## the gas-phase protolysis Ga(C2H5)3 + HCl → Ga(C2H5)2Cl + C2H6
ωB97M-V//ωB97X-D3(BJ) results
κ_Eckart (highest TS, 100 °C): 1.5
κ_Eckart (highest TS, 200 °C): 1.3
κ_Eckart (highest TS, 300 °C): 1.2
κ_Eckart (highest TS, 400 °C): 1.1